{"formula": "OH-terminated α-cristobalite SiO2(101) with 4.9 single Si-OH groups per nm²", "case": "band of the Zr-O stretch of O bonded to Hf and Zr (mixed with the Hf-O stretch of O bonded to Hf and Zr; one mode per cell) at the reacting site after the step Hf-O-H* + ZrCl4 → Hf-O-ZrCl3* + HCl (earlier: HfCl4 binds at O-H and loses Cl as HCl, then H2O replaces the grafted group's Cl with OH, releasing HCl (three times)), simulation cell of 1.6 nm²", "xc": "PBEsol", "remark": "not checked against measurements; the product may have lower forms; less sure, as it couples to atoms that were held", "I_IR per cell (E ⊥ surface) [km/mol]": 14}